First-principles data

compound, system, theory, mean length of the Ge atom's bonds to the host (in the sixth atomic layer) [Å], mean length of the Ge atom's bonds to the host (in the ninth atomic layer) [Å]
clean Si(001)-2×1 at an in-plane strain of −1.5%, "neutral Ge atom on Si's site, in-plane supercell area 2.29 nm²", r2SCAN+rVV10, 2.37, 2.37